Simulation summary

cubic barium boride (BaB6) in Pm-3m, Sr replacing Ba, site fraction 1/4 by TPSS → theoretical gap between filled and empty levels 0.000 eV
trigonal Ba3NiSb2O9 in P-3m1 by SOGGA11 → theoretical gap between filled and empty levels 0.172 eV
orthorhombic CsCdZn3As3 in Pmm2, neutral Zn self-interstitial, 32-atom host supercell by r2SCANh → theoretical gap between filled and empty levels 0.000 eV
enargite-type copper selenophosphate, Mo replacing P, site fraction 1/4 by BEEF-vdW → theoretical gap between filled and empty levels 0.000 eV